[r²SCAN+U] Mg8Co3Mn3O16 [C2/m]: bulk modulus = 155 GPa
[r2SCAN meta-GGA] Ca4SnSe2S3 [P4/nmm, no. 129]: bulk modulus = 57 GPa
[r2SCAN meta-GGA] BaPbAl4O2(BO3)4 [R-3, no. 148]: bulk modulus = 103 GPa
[DFT (PBEsol)] BaCuSi [P213]: bulk modulus = 57 GPa
[r2SCAN meta-GGA] Nb12SnSi5C6 [P-62m, no. 189]: bulk modulus = 207 GPa
[r2SCAN meta-GGA] cesium scandium thorium telluride CsSc2ThTe2 [P4mm, no. 99]: bulk modulus = 37 GPa
[DFT (PBEsol)] Ca2Zr3Ge4 [P41212]: bulk modulus = 93 GPa
[r²SCAN+rVV10] CdIn4Sb4S [R3m, no. 160]: bulk modulus = 47 GPa
[r²SCAN+rVV10] Y3O3(O2)2 [Cm, no. 8]: bulk modulus = 119 GPa
[r2SCAN meta-GGA] KScZr2O2N2 [R3m, no. 160]: bulk modulus = 158 GPa
[r²SCAN+U] MgCdFe15Ge7O32 [R3m, no. 160]: bulk modulus = 179 GPa
[r2SCAN meta-GGA] LuB2C2 [P4/mbm, no. 127]: bulk modulus = 193 GPa
[r²SCAN+rVV10] LaZnSbTe [P-3m1, no. 164]: bulk modulus = 30 GPa
[r2SCAN meta-GGA] Mg4S5Cl6 [P-1]: bulk modulus = 12 GPa
[r2SCAN meta-GGA] InSi18As6 [P-31m]: bulk modulus = 37 GPa
[r2SCAN meta-GGA] cobalt aluminum oxide Co3Al2O8 [R-3m, no. 166]: bulk modulus = 218 GPa
[r²SCAN+rVV10] Na2CdSnSe4 [I-4]: bulk modulus = 23 GPa
[r²SCAN+rVV10] CsGe6Nb24Te24 [P4/m]: bulk modulus = 26 GPa
[r2SCAN meta-GGA] titanium tungsten carbide Ti2WC3 [P63/mmc, no. 194]: bulk modulus = 309 GPa
[r²SCAN+U] Ni16AlSi7O32 [Cm, no. 8]: bulk modulus = 161 GPa
[r2SCAN meta-GGA] thorium beryllium gallium silicide Th2BeGa2Si3 [P63/mmc, no. 194]: bulk modulus = 100 GPa
[r²SCAN+rVV10] Li2InGaSi2Te2Se6 [P1]: bulk modulus = 28 GPa
[r2SCAN meta-GGA] barium nickel oxide Ba3NiO4 [Cmcm, no. 63]: bulk modulus = 86 GPa
[r2SCAN meta-GGA] intermetallic Mn2Co5Ir13 [P3m1, no. 156]: bulk modulus = 277 GPa